1. reduced-density amorphous InGaZnO₄ (ρ = 5.53 g cm⁻³), O atom (bonded to 1 Ga and 2 Zn; 3.84 Å from the defect) at an O vacancy holding two H (charge +2; as one H on metal and a hydroxyl; the missing O was bonded to 2 In and 1 Zn; nearest metals In at 2.1 Å, In at 2.1 Å, Zn at 2.6 Å, Zn at 3.6 Å and Zn at 3.6 Å): HSE06 on r2SCAN geometries (remark: such values missed their lab check; a learned potential made the glass) C_Q (e²qQ/h) of ¹⁷O 4.68 MHz